Computed values

At the DFT-r2SCAN level, orthorhombic AgCu2La2 (space group Cmmm, orthorhombic) shows a Cu–Cu nearest-neighbor distance of 2.49 angstrom, a closest Cu–Ag contact distance of 2.92 angstrom and a closest La–Cu contact distance of 3.05 angstrom. According to DFT-r2SCAN, Ba2Pt4AgSn3 (space group P-4m2) has an interband part of Im ε(ω) at a photon energy of 3 eV of 8.6 and an interband part of Im ε(ω) at a photon energy of 5 eV of 6.3. According to DFT-HSE06, Rb3NaSe2 (space group Ibam) has a calculated direct gap E_g^dir of 2.74 eV and a calculated SOC-corrected band gap of 2.69 eV. At the r²SCAN shifted to the HSE06 gap level, rhombohedral O12PoSc6 (space group R-3, rhombohedral) shows a n(E ⊥ c) at 589 nm of 2.17 and a refractive index n in the crystallographic c direction at λ = 589 nm of 2.12. At the DFT-HSE06 level, C6H5O3PSn (space group Cc) shows a calculated direct gap E_g^dir of 4.60 eV, a calculated SOC-corrected band gap of 4.57 eV and a calculated direct gap E_g,dir with spin-orbit coupling included of 4.59 eV. According to DFT-HSE06, monoclinic Ba2Cu2S3 (space group C2/m, monoclinic) has a calculated band-gap energy of 1.5 eV. According to r²SCAN+rVV10, orthorhombic PoSeTh (space group Pnma, orthorhombic) has an average Th Bader charge of 2.07 e, an average Po Bader charge of -0.92 e and an average Se Bader charge of -1.16 e. According to DFT-r2SCAN, tetragonal Au4Mg2PdZn (space group P4/mmm, tetragonal) has an interband part of Im ε(ω) at a photon energy of 3 eV of 7.6 and an interband part of Im ε(ω) at a photon energy of 5 eV of 4.2. At the r²SCAN+rVV10 level, triclinic Nb2Se9 (space group P-1, triclinic) shows a bulk modulus B_0 of 22 GPa. According to r²SCAN+rVV10, KScPuBr6 (space group P-31c) has a total magnetic moment per atom of 0.7 μB per atom. At the r²SCAN+U+rVV10 shifted to the HSE06 gap level, monoclinic CoMnO4 (space group P2/m, monoclinic) shows a calculated absorption onset relative to the band gap of 0.29 eV, a direct optical absorption onset E_onset at 10 μm⁻¹ of 3.09 eV, a direct-transition absorption coefficient α(589 nm) of 0.00 per μm and a theoretical maximum power conversion efficiency of a 0.5 μm thick solar cell from direct absorption of 7.8 %. At the DFT-r2SCAN level, tetragonal AuPd6Ti (space group P4/mmm, tetragonal) shows an atomic volume of 15 A^3/atom.